Calculated properties

transition-state theory on r2SCAN+rVV10 gives the etch step (*O)SiF3 + CF2(g) → SiF3-CF2-*O (CF2 inserting into the Si-O back bond; once the site has reacted with 2 HF) on α-cristobalite SiO2(101) with 4.9 single silanols per nm² (1.63 nm² cell) (remark: this method missed its lab check on barriers) a log10(r/s⁻¹) for barrier crossing per vacant site from the gas at 1 Torr and 25 °C of -6.6, a log10(r/s⁻¹) for barrier crossing per vacant site from the gas at 1 Torr and 250 °C of -3.8, a log10(r/s⁻¹) for barrier crossing per vacant site from the gas at 1 Torr and 600 °C of -2.1, a log10 of the rate constant in s⁻¹ for reaction from the adsorbed state at 25 °C of -1.3, a log10 of the rate constant in s⁻¹ for reaction from the adsorbed state at 250 °C of 3.9 and a log10 of the rate constant in s⁻¹ for reaction from the adsorbed state at 600 °C of 6.7.
transition-state theory on ωB97M-V//r2SCAN+rVV10 with a CCSD(T) cluster correction gives the etch step (*Si)SiH2Cl + HF(g) → *SiH + SiH2ClF(g) (HF breaking the last Si-Si back bond) on Si(111):H with one H per top Si (1.15 nm² cell) (remark: r2SCAN+rVV10 missed its lab check on barriers) a log10(rate/s⁻¹) per free site, from the gas at 1 Torr and 25 °C of -23.8, a log10(rate/s⁻¹) per free site, from the gas at 1 Torr and 250 °C of -12.5, a log10(rate/s⁻¹) per free site, from the gas at 1 Torr and 600 °C of -6.4, a log10 of the rate constant (s⁻¹) from the adsorbed state at 25 °C of -17.6 and a log10 of the rate constant (s⁻¹) from the adsorbed state at 250 °C of -5.2.
transition-state theory on RPBE//r2SCAN+rVV10 predicts that the reaction SiH2Cl2(g) → SiH2Cl* + Cl* (dissociative adsorption; SiH2Cl goes to the Ge atom and Cl to the Sn atom) at the two atoms of one dimer (bare Ge and bare Sn) on otherwise hydrogen-terminated Ge(001) 2x1 surface (2.56 nm² cell) (remark: r2SCAN+rVV10 missed its lab check on barriers; a barrierless path may exist) has a log10(rate/s⁻¹) per free site from the gas at 1 Torr, 300 °C of -6.2, a log10(rate/s⁻¹) per free site from the gas at 1 Torr, 400 °C of -5.1 and a log10(rate/s⁻¹) per free site from the gas at 1 Torr, 500 °C of -4.2.
transition-state theory on ωB97M-V//r2SCAN+rVV10 predicts that the ligand transfer F* + SOCl2 → Cl* + SOFCl, which hands Cl to a top In atom (originally bonded to 3 O and 3 F) on fluorinated bixbyite In2O3(111), with 3.4 F per nm² (1.78 nm² cell) (remark: r2SCAN+rVV10 missed its lab check on barriers; a higher saddle may lie on the way; the barrier may be largely the molecule's release from another site; the products lie above the transition state) has a log10(rate/s⁻¹) per free site, from the gas at 1 Torr and 150 °C of -5.8, a log10(rate/s⁻¹) per free site, from the gas at 1 Torr and 250 °C of -4.6, a log10(rate/s⁻¹) per free site, from the gas at 1 Torr and 350 °C of -3.8, a log10 of the rate constant (s⁻¹) from the adsorbed state at 150 °C of -4.5, a log10 of the rate constant (s⁻¹) from the adsorbed state at 250 °C of -1.3 and a log10 of the rate constant (s⁻¹) from the adsorbed state at 350 °C of 0.9.
transition-state theory on RPBE//r2SCAN+rVV10 gives the etch step (*N)3Si(NH2) + H2O(g) → (*N)2Si(NH2)(OH) + *NH (H2O breaking the Si-N back bond) on amorphous Si3N4 with 4.3 NH2 and 4.3 NH per nm² (at the Si that starts bonded to N at 1.72, N at 1.75, N at 1.77 and N at 1.77 Å, whose 1.77 Å bond breaks, 1.16 nm² cell) (remark: r2SCAN+rVV10 missed its lab check on barriers; a lower path may exist; its edge-sharing tetrahedra may be unusually reactive; one patch of a glass that a learned potential made; one site of one small amorphous model; the surface is metastable, as it has a lower form) a log10(r/s⁻¹) for barrier crossing per vacant site from the gas at 1 Torr and 25 °C of -36.4, a log10(r/s⁻¹) for barrier crossing per vacant site from the gas at 1 Torr and 250 °C of -20.2, a log10(r/s⁻¹) for barrier crossing per vacant site from the gas at 1 Torr and 600 °C of -11.5 and a log10 of the rate constant in s⁻¹ for reaction from the adsorbed state at 25 °C of -27.8.
transition-state theory on HSE06-D3(BJ)//r2SCAN+rVV10 with a CCSD(T) cluster correction predicts that the reaction SiH3(g) + H* → SiH4(g) (abstraction by a radical) at a surface Si atom on 4H-polytype SiC(0001) covered by H (0.98 nm² cell) (remark: r2SCAN+rVV10 missed its lab check on barriers; a barrierless path may exist) has a log10(rate/s⁻¹) per free site from the gas at 1 Torr, 1100 °C of 4.5.
transition-state theory on RPBE//r2SCAN+rVV10 predicts that the reaction SiHCl3(g) → SiCl3* + H* (dissociative adsorption; SiCl3 goes to the Si atom and H to the Ge atom) at the two atoms of one dimer (bare Si and bare Ge) on otherwise hydrogen-terminated Si(001) 2x1 surface (2.36 nm² cell) (remark: r2SCAN+rVV10 missed its lab check on barriers) has a log10(rate/s⁻¹) per free site from the gas at 1 Torr, 400 °C of -6.5, a log10(rate/s⁻¹) per free site from the gas at 1 Torr, 600 °C of -4.6, a log10(rate/s⁻¹) per free site from the gas at 1 Torr, 800 °C of -3.5 and a log10(rate/s⁻¹) per free site from the gas at 1 Torr, 1000 °C of -2.6.
transition-state theory on HSE06-D3(BJ)//r2SCAN+rVV10 gives the etch step *Hf + *OH + HF(g) → *Hf-F + H2O(g) (HF turning OH into H2O; once the site has reacted with 1 HF) on clean monoclinic HfO2(001) surface (1.06 nm² cell) (remark: not checked against measurements; a lower path may exist; the products lie above the transition state; the surface is metastable, as it has a lower form) a log10(rate/s⁻¹) per free site, from the gas at 1 Torr and 250 °C of 2.8, a log10(rate/s⁻¹) per free site, from the gas at 1 Torr and 600 °C of 2.7, a log10 of the rate constant (s⁻¹) from the adsorbed state at 25 °C of 2.3, a log10 of the rate constant (s⁻¹) from the adsorbed state at 250 °C of 6.8 and a log10 of the rate constant (s⁻¹) from the adsorbed state at 600 °C of 9.3.
transition-state theory on r2SCAN+rVV10 gives the reaction PH3(g) → PH2* + H* (dissociative adsorption; PH2 goes to the Ga atom and H to the As atom) at two bonded surface atoms (bare Ga and bare As) on clean GaAs (110) (1.35 nm² cell) (remark: this method missed its lab check on barriers) a log10(rate/s⁻¹) per free site from the gas at 1 Torr, 400 °C of -1.8, a log10(rate/s⁻¹) per free site from the gas at 1 Torr, 550 °C of -0.9, a log10(rate/s⁻¹) per free site from the gas at 1 Torr, 700 °C of -0.3, a log10 of the rate constant in s⁻¹ from the adsorbed state at 400 °C of 2.8, a log10 of the rate constant in s⁻¹ from the adsorbed state at 550 °C of 4.5 and a log10 of the rate constant in s⁻¹ from the adsorbed state at 700 °C of 5.8.
transition-state theory on HSE06-D3(BJ)//r2SCAN+rVV10 gives the reaction O-H* + MoO2Cl2 → O-MoO2Cl* + HCl (first ligand exchange) on Ge(100)-(2×1), with one OH and one H on each dimer, and every OH on the same side of the row (1.28 nm² cell) (remark: r2SCAN+rVV10 missed its lab check on barriers) a log10(rate/s⁻¹) per free site from the gas at 1 Torr, 400 °C of 4.4, a log10 of the rate constant in s⁻¹ from the adsorbed state at 100 °C of 4.6, a log10 of the rate constant in s⁻¹ from the adsorbed state at 200 °C of 6.3, a log10 of the rate constant in s⁻¹ from the adsorbed state at 300 °C of 7.5 and a log10 of the rate constant in s⁻¹ from the adsorbed state at 400 °C of 8.3.
transition-state theory on HSE06-D3(BJ)//r2SCAN+rVV10 predicts that the reaction Ga(CH3)3(g) + H* → Ga(CH3)2* + CH4(g) (exchange with a surface group; the molecule's C atom bonds to the surface group's H atom, and the rest of the molecule stays on the surface) at a surface Al atom on H-covered AlN(0001) surface (H on three top atoms in four, 1.00 nm² cell) (remark: not checked against measurements; other bonds change too) has a log10(rate/s⁻¹) per free site from the gas at 1 Torr, 1100 °C of -3.3, a log10(rate/s⁻¹) per free site from the gas at 1 Torr, 1350 °C of -2.6 and a log10(rate/s⁻¹) per free site from the gas at 1 Torr, 1600 °C of -2.1.
transition-state theory on RPBE//r2SCAN+rVV10 gives the etch step HF(g) → F (on 3 Rh) + H (on 3 Rh) (HF breaking its H-F bond) on clean Rh(111) surface (0.99 nm² cell) (remark: not checked against measurements; its electronic state is in doubt; r2SCAN+rVV10's magnetism here may be an artefact) a log10(rate/s⁻¹) per free site, from the gas at 1 Torr and 25 °C of -7.7, a log10(rate/s⁻¹) per free site, from the gas at 1 Torr and 250 °C of -2.9 and a log10(rate/s⁻¹) per free site, from the gas at 1 Torr and 600 °C of -0.2.
transition-state theory on rev-vdW-DF2//r2SCAN+rVV10 predicts that the etch step *NH + HCl(g) → Cl (on 1 Ga) + *NH-H (HCl splitting its H-Cl bond) on slab of GaN(10-10) with one NH2 adsorbed at each top-layer Ga site and one H at each top-layer N site (0.99 nm² cell) (remark: not checked against measurements; a barrierless path may exist; a higher saddle may lie on the way; the saddle covers only a later part of the step) has a log10(r/s⁻¹) for barrier crossing per vacant site from the gas at 1 Torr and 25 °C of -18.9, a log10(r/s⁻¹) for barrier crossing per vacant site from the gas at 1 Torr and 250 °C of -9.9 and a log10(r/s⁻¹) for barrier crossing per vacant site from the gas at 1 Torr and 600 °C of -5.0.
transition-state theory on RPBE//r2SCAN+rVV10 predicts that the etch step *AlF + HF(g) → *AlF-F + H (on 1 O) (HF splitting its H-F bond; once the site has reacted with 1 HF) on bare α-Al2O3(0001) (1.37 nm² cell) (remark: not checked against measurements; a barrierless path may exist) has a log10(rate/s⁻¹) per free site, from the gas at 1 Torr and 250 °C of -1.1, a log10(rate/s⁻¹) per free site, from the gas at 1 Torr and 600 °C of 0.0, a log10 of the rate constant (s⁻¹) from the adsorbed state at 25 °C of 1.1, a log10 of the rate constant (s⁻¹) from the adsorbed state at 250 °C of 5.6 and a log10 of the rate constant (s⁻¹) from the adsorbed state at 600 °C of 8.0.